Calculated properties

amorphous InGaZnO₄ generated with a cooling rate of 270 K/ps, Zn atom (bonded to 4 O; 3.74 Å from the defect) at interstitial H (charge -1; as H on metal; nearest metals In at 1.9 Å, In at 1.9 Å, Zn at 2.9 Å, Ga at 3.1 Å and Zn at 3.7 Å) by r²SCAN (remark: such values missed their lab check; a learned potential made the glass; usually not the lowest form at this charge) -> quadrupole coupling C_Q of ⁶⁷Zn -32.7 MHz, field-gradient asymmetry η 0.50